In on Mg's site in MgO (space group Fm-3m) (with the pure elements as reservoirs) was studied in rev-vdW-DF2 with HSE06 band edges (remark: not checked against measurements), where its defect formation energy E^f for a mid-gap Fermi level equals 3.87 eV and its energetically most favorable charge state, Fermi level halfway between VBM and CBM equals 1 e.
Within r2SCAN+rVV10 with HSE06 band edges, interstitial hydrogen in sphalerite zinc telluride (each chemical potential set to the energy per atom of the pure element) (remark: not checked against measurements) is found to have a defect formation energy E^f for a mid-gap Fermi level of 1.48 eV and an energetically most favorable charge state, Fermi level halfway between VBM and CBM of -1 e.
Within hybrid DFT (HSE06), Cl on O's site in cubic SrTiO3 (space group Pm-3m) (with the pure elements as reservoirs) (remark: not checked against measurements) is found to have a defect formation energy E^f for a mid-gap Fermi level of 2.10 eV, an energetically most favorable charge state, Fermi level halfway between VBM and CBM of 1 e and a charge-state +1 formation energy (EF at the VB maximum) of 0.43 eV.
Within rev-vdW-DF2 with HSE06 band edges, interstitial fluorine in In4AsP3 (space group P-43m, no. 215) (ordered structure, atoms exchanged with the bulk elements) (remark: a lower state may be missing; not checked against measurements) is found to have a defect formation energy E^f for a mid-gap Fermi level of -2.57 eV and an energetically most favorable charge state, Fermi level halfway between VBM and CBM of -1 e.
Within rev-vdW-DF2 with HSE06 band edges, substitutional bromine in diamond-cubic germanium (each chemical potential set to the energy per atom of the pure element) (remark: an unsure finite-size correction; not converged with the cell's size; not checked against measurements) is found to have a defect formation energy E^f for a mid-gap Fermi level of 2.31 eV and an energetically most favorable charge state, Fermi level halfway between VBM and CBM of -1 e.
Gallium at the aluminum position in YAG garnet (Wyckoff position 24d, 4 O neighbors, mean distance 1.77 Å, chemical potentials referenced to the elemental phases (Δμi = 0)) was studied in r2SCAN with HSE06 band edges (remark: not checked against measurements), where its defect formation energy E^f for a mid-gap Fermi level equals 2.98 eV and its energetically most favorable charge state, Fermi level halfway between VBM and CBM equals 0.00 e.
Within r2SCAN with HSE06 band edges, interstitial aluminum in ceria (CeO2) (each chemical potential set to the energy per atom of the pure element) (remark: a lower state may be missing; not checked against measurements) is found to have a defect formation energy E^f for a mid-gap Fermi level of -2.58 eV and an energetically most favorable charge state, Fermi level halfway between VBM and CBM of 3 e.
Ca on Sn's site in rutile SnO2 (space group P42/mnm) (with the pure elements as reservoirs) was studied in r2SCAN with HSE06 band edges + a polaron self-interaction correction (remark: not checked against measurements), where its defect formation energy E^f for a mid-gap Fermi level equals 1.92 eV and its energetically most favorable charge state, Fermi level halfway between VBM and CBM equals -1 e.
Within hybrid DFT (HSE06), interstitial carbon in tetragonal zirconia (each chemical potential set to the energy per atom of the pure element) (remark: a lower state may be missing; not checked against measurements) is found to have a defect formation energy E^f for a mid-gap Fermi level of 2.36 eV, an energetically most favorable charge state, Fermi level halfway between VBM and CBM of 4 e, a charge-state +4 formation energy (EF at the VB maximum) of -9.12 eV, a charge-state +2 formation energy (EF at the VB maximum) of -1.61 eV and a charge-state 0 formation energy (EF at the VB maximum) of 6.46 eV.
Lead at the boron position in h-boron nitride (space group P6_3/mmc, no. 194) (each chemical potential set to the energy per atom of the pure element) was studied in r2SCAN+rVV10 with HSE06 band edges (remark: not converged with the cell's size; not checked against measurements), where its defect formation energy E^f for a mid-gap Fermi level equals 8.28 eV and its energetically most favorable charge state, Fermi level halfway between VBM and CBM equals -1 e.
Within rev-vdW-DF2 with HSE06 band edges, interstitial C in HfZrO4 (space group P21) (an ordered alloy, with the pure elements as reservoirs) (remark: a lower state may be missing; not checked against measurements) is found to have a defect formation energy E^f for a mid-gap Fermi level of 5.21 eV and an energetically most favorable charge state, Fermi level halfway between VBM and CBM of 2 e.
Silver at the indium position in ZB indium arsenide (each chemical potential set to the energy per atom of the pure element) was studied in r2SCAN+rVV10 with HSE06 band edges (remark: not checked against measurements), where its defect formation energy E^f for a mid-gap Fermi level equals 2.61 eV and its energetically most favorable charge state, Fermi level halfway between VBM and CBM equals -1 e.